First-principles data

Ti₆TaAlC₄ in P6̄m2, No. 187 was studied in PET-MAD-S 1.6 (machine-learned potential), where its shear modulus (Hill average) equals 84.09 GPa, its Young's modulus (Hill average) equals 215.9 GPa, its elastic constant C11 equals 307.6 GPa, its elastic constant C12 equals 115.1 GPa, its elastic constant C13 equals 84.79 GPa and its elastic constant C33 equals 312.6 GPa.